Simulation summary

Formula, Space group, Case, Theory, Remark, Result
Al adatom on Al-terminated D023 Al3Zr(103), -, "ideal cut, lowest-energy termination", RPBE, not checked against measurements; this ideal face wouldn't be stable in equilibrium, effective formation energy with chemical potentials set by the stoichiometric bulk crystal at 300 °C 0.06 eV
vacancy on the Al sublattice at the Al-terminated (001) facet of D0_22-ordered Al3Nb, -, "ideal cut, lowest-energy termination", r2SCAN, not checked against measurements; uses lower magnetic states in which it wasn't relaxed; this ideal face wouldn't be stable in equilibrium, effective formation energy with chemical potentials set by the stoichiometric bulk crystal at 300 °C -0.25 eV
Hf2Si, I4/mcm, interstitial Si, r2SCAN, not checked against measurements, effective E_f of the defect in stoichiometric material at 300 °C 4.72 eV
Ru2Al3, I4/mmm, Al_Ru-V_Ru pair, PBEsol, the same calculation in r2SCAN missed its lab check on diffusion in compounds; uses lower magnetic states in which it wasn't relaxed, effective E_f of the defect in stoichiometric material at 300 °C 3.56 eV
rhodium silicide, P213, v_Rh defect, RPBE, the same calculation in r2SCAN missed its lab check on diffusion in compounds, effective E_f of the defect in stoichiometric material at 300 °C 1.02 eV
tantalum monovacancy on the mixed silicon–tantalum termination of CuAl2-type Ta2Si(101), -, "ideal cut, lowest-energy termination", RPBE, not checked against measurements; uses lower magnetic states in which it wasn't relaxed; this ideal face wouldn't be stable in equilibrium, effective formation energy with chemical potentials set by the stoichiometric bulk crystal at 300 °C 0.07 eV
aluminum adatom on the aluminum-terminated (111) face of C15-phase Al2Lu, -, "ideal cut, lowest-energy termination", PBEsol, not checked against measurements, effective formation energy with chemical potentials set by the stoichiometric bulk crystal at 300 °C 0.91 eV
Au vacancy on Al-terminated P21/m AuAl(001), -, "ideal cut, lowest-energy termination, cell with β = 92°", r2SCAN, not checked against measurements; its lowest form is Au vacancy plus Al on Au's site plus Au on Al's site; may depend on the cell's size; this ideal face wouldn't be stable in equilibrium, effective formation energy with chemical potentials set by the stoichiometric bulk crystal at 300 °C -0.39 eV
niobium disilicide, P6222, Nb_i defect, RPBE, not checked against measurements, effective E_f of the defect in stoichiometric material at 300 °C 5.67 eV
single aluminum adatom on the aluminum/rhodium-terminated (211) face of CsCl-structured RhAl, -, ideal cut, RPBE, not checked against measurements; this ideal face wouldn't be stable in equilibrium, effective formation energy with chemical potentials set by the stoichiometric bulk crystal at 300 °C 0.20 eV
the Si vacancy on Si-terminated C49 ZrSi2(130), -, "ideal cut, lowest-energy termination", RPBE, not checked against measurements; this ideal face wouldn't be stable in equilibrium, effective formation energy with chemical potentials set by the stoichiometric bulk crystal at 300 °C -0.13 eV
hafnium disilicide, Cmcm, Hf_Si-V_Si pair, PBEsol, the same calculation in r2SCAN missed its lab check on diffusion in compounds, effective E_f of the defect in stoichiometric material at 300 °C 3.85 eV
Al vacancy on Al-terminated A15 Mo3Al(210), -, "ideal cut, lowest-energy termination", PBEsol, not checked against measurements; this ideal face wouldn't be stable in equilibrium, effective formation energy with chemical potentials set by the stoichiometric bulk crystal at 300 °C 1.20 eV
Pd adatom on the Si-terminated (011) surface of MnP-type PdSi, -, "ideal cut, lowest-energy termination", RPBE, not checked against measurements; this ideal face wouldn't be stable in equilibrium, effective formation energy with chemical potentials set by the stoichiometric bulk crystal at 300 °C 0.95 eV
purple plague, Fm-3m, v_Au defect, r2SCAN, this method missed its lab check on diffusion in compounds, effective E_f of the defect in stoichiometric material at 300 °C 2.21 eV